Simulation summary

formula  symmetry  system  theory  result
scandium niobium silicide ScNb2Si2  #127  -  r2SCAN  avg. Im ε_inter for λ from 800 to 2500 nm 19
lead cerium bromide PbCe2Br8  #12  -  r2SCAN+rVV10  main component Vzz of the EFG tensor at Pb 17.0 ×10²¹ V/m²; electric field gradient asymmetry η at the lead nucleus 0.01
ordered Cs1.5Rb0.5WS4  #164  -  r2SCAN+rVV10  in-plane (ab) hole effective mass 2.6 m_0; hole effective mass along the c axis 9.3 m_0
Mn3As2O8  #14  -  HSE06  maximum absolute site-projected moment within Mn spheres 4.22 μ_B
barium gold antimonide Ba3Au4Sb4  #12  -  r2SCAN+rVV10  5p-projected electron count per Sb site in the occupied bands 4.1; barycentre of the filled part of the Sb 5p band referenced to the Fermi energy -3.20 eV
cesium mercury sulfide Cs2Hg3S4  #72  -  r2SCAN+rVV10  absolute value of the nuclear quadrupole coupling constant of sulfur 19.5 MHz; highest NQR transition frequency for S 10.8 MHz
Pt2SbTe  R3m  -  r2SCAN+rVV10  volume-normalised absorption cross-section of a small spherical particle in water over 400–700 nm 17 μm²/μm³; volume-normalised absorption cross-section of a small spherical particle in water over 700–1350 nm 3.8 μm²/μm³
Sc-Ti-Zn compound Sc5TiZn4  #123  -  r2SCAN  largest spin magnetic moment in an atom-centered sphere 1.29 μ_B
Sr-Zn-Al compound Sr3Zn4Al2  #12  -  r2SCAN  average volume of strontium atoms by Bader partitioning 20.8 Å3; average volume of zinc atoms by Bader partitioning 28.9 Å3; average volume of aluminum atoms by Bader partitioning 23.4 Å3
La3TeO9B  #173  -  r2SCAN  E_form -2.97 eV per atom
lanthanum nickel iridium antimonide La2NiIr4Sb3  #115  -  r2SCAN  shortest Ir–Sb distance 2.56 Å; shortest Ni–Ir distance 2.57 Å; shortest La–Ir distance 3.32 Å
Ba3CaSn2O6  P-3m1  -  HSE06  computed VBM–CBM gap 2.56 eV
Rh-Ir compound Rh3Ir2  #11  -  r2SCAN  closest Ir–Ir contact distance 2.68 Å; shortest Rh–Ir distance 2.68 Å; closest Rh–Rh contact distance 2.68 Å
Ga2Ca6NF  #225  -  r2SCAN  ε1 at 633 nm 6.9; Im(ε) at 633 nm 6.6
MoRu5  Cm  99Ru Mössbauer spectrum  r2SCAN  site-averaged isomer shift δIS (rel. to Ru metal) 0.04 mm/s
PbIn2NpCl8  P2/m  -  r2SCAN+U  abs(m_spin) on Np (SOC) 2.73 μ_B
Na3Tl3CoBr8  R-3m  -  r2SCAN+U+rVV10  E_form -1.19 eV per atom
V-Rh-Pt compound V2Rh3Pt4  #12  -  r2SCAN  unscreened plasma frequency 3.24 eV; root mean square (RMS) electron velocity on the Fermi surface 2.53 ×10⁵ m/s; figure of merit ρ0λ 13.4 ×10⁻¹⁶ Ω m²; ωp,min 3.01 eV; maximum Drude plasma frequency 3.47 eV; ρ0λ along the best axis 12.1 ×10⁻¹⁶ Ω m²
barium silver sulfide Ba2Ag2S3  #12  -  r2SCAN+rVV10  shortest Ag–S distance 2.54 Å; shortest Ba–S distance 3.05 Å
scandium hafnium indium nitride Sc2Hf4In3N3  #15  -  r2SCAN  main component Vzz of the EFG tensor at Sc 1.72 ×10²¹ V/m²; electric field gradient asymmetry η at the scandium nucleus 0.23; absolute value of the nuclear quadrupole coupling constant of scandium 9.14 MHz; highest NQR transition frequency for Sc 1.95 MHz
Cr23C6-type Fe23B6  #225  -  r2SCAN  Fe-3d N(EF) per eV per Fe atom 0.52; B-2p N(EF) per eV per B atom 0.21
Er4Si2O7S3  I41/amd  -  r2SCAN  energy separation between the two highest valence bands 0.05 eV
GdOHSe  #11  -  r2SCAN  bulk-to-shear modulus ratio 2.27; longitudinal sound velocity vL 4.08 km s⁻¹; vt 2.15 km s⁻¹; vm 2.40 km s⁻¹; θ_Debye 276 K; κL,min 0.70 W/m·K
NbNi4Zn3  R-3m  -  r2SCAN  Nb-4d N(EF) per eV per Nb atom 1.27; Ni-3d N(EF) per eV per Ni atom 0.67; Zn-3d N(EF) per eV per Zn atom 0.013
thallium uranium neptunium selenide Tl3U2NpSe6  #12  -  r2SCAN+rVV10 shifted to the HSE06 gap  computed offset of the absorption onset above the band gap 0.13 eV; energy at which direct absorption first reaches 10 per micrometre 1.17 eV; direct absorption coefficient at 589 nm 15 per μm; photovoltaic efficiency limit of a 0.5 μm film from direct optical transitions 28.4 %
Sr-Al-Sn compound SrAl2Sn2  #139  -  r2SCAN  wavelength of the dip in reflectivity 740 nm; reflectance at the local minimum of the reflection spectrum 49 %
strontium cobalt tungsten oxide Sr2CoWO6  #14  -  r2SCAN+U  band gap pressure coefficient -26.4 meV/GPa; computed dE_g/d ln V 3.93 eV; computed direct-gap volume deformation potential aV 3.94 eV; d(log moment)/d(log volume) 0.00; modulus of hydrostatic compression 149 GPa
CrSrHO2  #123  -  r2SCAN  absolute value of the nuclear quadrupole coupling constant of chromium 23.7 MHz; highest NQR transition frequency for Cr 11.9 MHz; main component Vzz of the EFG tensor at O 6.02 ×10²¹ V/m²; electric field gradient asymmetry η at the oxygen nucleus 0.84; absolute value of the nuclear quadrupole coupling constant of oxygen 3.72 MHz; highest NQR transition frequency for O 1.01 MHz
Ba-Pd-Al compound BaPdAl4  #51  -  r2SCAN  volume-normalised absorption cross-section of a small spherical particle in water over 400–700 nm 12 μm²/μm³; volume-normalised absorption cross-section of a small spherical particle in water over 700–1350 nm 5.0 μm²/μm³
CsLuFeSe3  P21/m  -  r2SCAN+rVV10  average Bader charge of Cs 0.80 e; average Bader charge of Lu 1.91 e; average Bader charge of Fe 0.83 e; average Bader charge of Se -1.18 e
Sc-Pd-In compound Sc3Pd4In  #166  -  r2SCAN  unscreened plasma frequency 4.26 eV; root mean square (RMS) electron velocity on the Fermi surface 4.94 ×10⁵ m/s; figure of merit ρ0λ 14.2 ×10⁻¹⁶ Ω m²; ωp,min 4.20 eV; maximum Drude plasma frequency 4.38 eV; ρ0λ along the best axis 13.6 ×10⁻¹⁶ Ω m²
yttrium bismuth arsenide Y2BiAs  #166  -  r2SCAN+rVV10  compression modulus 71 GPa